GGA-PBE run on Ga1 La3(111) slab [#221], 14.3-Å-thick slab finished: D(E) averaged from about 0.2 eV below to about 0.2 eV above EF = 1.272 states/eV per atom
GGA-PBE run on C1 Mo1 N2 Nb2(11-20) slab [#187], 7.4-Å-thick slab finished: D(E) averaged from about 0.2 eV below to about 0.2 eV above EF = 0.618 states/eV per atom
DFT-LDA run on Ge2 Pb1 Si1 [#156] finished: D(E) averaged from about 0.2 eV below to about 0.2 eV above EF = 0.090 states/eV per atom
r²SCAN run on As2 Mn2 Sr1(11-20) slab [#164], 7.9-Å-thick slab (remark: not the ground state) finished: D(E) averaged from about 0.2 eV below to about 0.2 eV above EF = 0.494 states/eV per atom, degree of spin polarisation around EF = 6.72 %, maximum atom-resolved spin moment = 3.548 μB